DFT results

hexagonal LaCl3 in P63/m, (0001) surface, 8.6 Å film by HSE06 → ionization potential 7.95 eV
W₂Mo in P-3m1, neutral W_Mo defect, in the molybdenum-rich limit, using a cell of 27 atoms by PBEsol → E_f 0.01 eV
Hg2GeO4 in Fddd, sheet, 1 layer by PBE+D3 → me* 0.61 m_e
Tl₂ZnI₃Cl in P2₁ by AM05 → transverse elastic wave velocity in the polycrystal 0.757 km s⁻¹, Debye temperature from elastic constants 77.20 K
Mg₄Cd₂P₂ICl₅ in I4/mmm by PBE → harmonic mean of the directional hole effective masses 0.480 m_e, mixing energy relative to Mg₂CdPCl₃ and Mg₂CdPI₃ in the P4/mmm structure 1.494 meV per atom
Cd₂SSe(10-10) surface in P6₃mc, 3.7 Å thick film by PBEsol → surface formation energy 0.30 J m-2
Sn₂Ge₃S₇Se₃, 2D slab by PBEsol → average nearest-neighbor distance ⟨dNN⟩ 2.468 Å, distance between the outermost atomic planes 3.160 Å, a-axis length 3.553 Å, lattice constant b 30.76 Å, average bond length from Sn to its 6 closest atoms 2.561 Å, average bond length from Ge to its 6 closest atoms 2.486 Å
Hf₂ZrCN₂ in Pm by PET-OMat-S (machine-learned potential) → formation energy from the elements -1.58 eV per atom